Calculated properties

r2SCAN meta-GGA predicts that Ni-site Mo at the [1-10] symmetric tilt Σ3 (112) grain boundary in CsCl-type NiAl (substituting on the most compressed Ni site, one solute atom per 0.80 nm²) (remark: not checked against measurements) has an energy of the segregated solute minus that of the solute on a substitutional site in bulk NiAl of -0.05 eV.